{"compound": "BiTh2", "space_group": "I4/mmm", "method": "r²SCAN+rVV10", "total magnetic moment per atom [μ_B/atom]": 0.00}